{"compound": "AuAsS₄", "space_group": "C2/c, no. 15", "method": "SevenNet-l3i5 (machine-learned potential)", "wavenumber of the lowest-lying optical phonon at the Brillouin zone centre (negative if imaginary) [cm^-1]": 48.69}
{"compound": "Li2GeTe3", "space_group": "Cc", "method": "HSE06", "calculated energy band gap [eV]": 1.09}
{"compound": "Cs₂TaBr₆", "space_group": "P3̄m1, no. 164", "method": "PBEsol+SOC", "density of states N(E) averaged over approximately EF ± 0.2 eV [states/eV per atom]": 0.924}
{"compound": "SbSe", "space_group": "Imm2", "system": "-1.5% biaxial strain in the (010) plane", "method": "LDA", "density of states N(E) averaged over approximately EF ± 0.2 eV [states/eV per atom]": 0.082}
{"compound": "LiLa₂TaO₆", "space_group": "P2₁/c, no. 14", "system": "shear strain of +3.6% between the [100] and [010] directions", "method": "r²SCAN+SOC", "strain energy Es [meV/atom]": 2.539, "shear stress [GPa]": 1.750}
{"compound": "TiAl3-type Pd₃In", "space_group": "I4/mmm, no. 139", "method": "r²SCAN+rVV10", "reflectance (589 nm) [%]": 62.75, "refractive index n (λ = 589 nm)": 2.434, "k at 589 nm": 3.787, "refractive index n (λ = 193 nm)": 1.324, "k at 193 nm": 1.428}
{"compound": "ordered Hf₀.₇₅Ti₀.₂₅O₂", "space_group": "P4̄m2, no. 115", "method": "GGA-PBEsol", "V/N [Å3/atom]": 10.5}
{"compound": "ScMnGa", "space_group": "P4/nmm, no. 129", "method": "r²SCAN", "remark": "doubtful", "V/N [Å3/atom]": 18.1}